Formula, Symmetry, System, Theory, Mean U by linear response [eV], Mean V to the ligands by linear response [eV], D share of the valence-band top by PBEsol+U+V [%]
tetragonal CrMn2F6, P42/mnm, element: Cr, PBEsol+U+V, 6.60, 1.29, 71